Simulation summary

| formula | symmetry | case | method | remark | defect formation energy [eV] |
|---|---|---|---|---|---|
| ordered Cd0.25Zn0.75O | P3m1 | neutral vacant Cd site (Va_Cd), 32-atom supercell, referenced to the pure elements | revPBE+D3(BJ) | doubtful: it includes the strain energy of another functional's geometry | 4.94 |
| MoSSe | P-6m2 | neutral vacant Se site (Va_Se), 24-atom supercell, referenced to the pure elements | PBE+D3(BJ) | - | 2.86 |
| InGa3N4 | Pm | neutral N vacancy (site 4 of 4), 32-atom cell, from the pure elements | MACE-MPA-0 (machine-learned potential) | - | 1.81 |
| Mg3ZnO4 | Cmmm | neutral Zn vacancy, 32-atom cell, from the pure elements | DFT-r2SCAN | - | 5.86 |
| Ta2BP | R-3m | neutral interstitial C (C_i), 28-atom supercell, referenced to the pure elements | DFT-r2SCAN | - | 2.90 |
| GeSi5N8 | I-4 | neutral Ge-on-Si antisite (site 2 of 2), 28-atom cell, from the pure elements | DFT (LDA) | doubtful: it includes the strain energy of another functional's geometry | 2.52 |
| Hf4N3 | I4/mmm | neutral vacant N site (Va_N) (site 1 of 2), 35-site supercell, μ_Hf at the Hf-rich limit | DFT-r2SCAN | - | -0.27 |
| LiZn3 | P63/mmc | neutral Zn vacancy, 24-atom cell, Zn-rich | MACE-MPA-0 (machine-learned potential) | - | 0.78 |
| ordered In0.5Al0.5As0.5Sb0.5 | R3m | neutral vacant Al site (Va_Al), 28-atom supercell, referenced to the pure elements | PET-MAD-S 1.6 (machine-learned potential) | - | 0.95 |
| monoclinic gallium telluride | C2/m | neutral vacant Te site (Va_Te) (site 3 of 3), 36-site supercell, μ_Ga at the Ga-rich limit | DFT-r2SCAN | doubtful: it includes the strain energy of another functional's geometry | 1.72 |
| Ni20B6Sn3 | Fm-3m | neutral vacant B site (Va_B), 29-atom supercell, referenced to the pure elements | PET-OMat-S (machine-learned potential) | - | 1.77 |
| ordered Hf0.5Zr1.5NbN3 | P-6m2 | neutral Zr-on-Hf antisite (Zr_Hf), 48-atom supercell, referenced to the pure elements | DFT-PBEsol | - | -0.02 |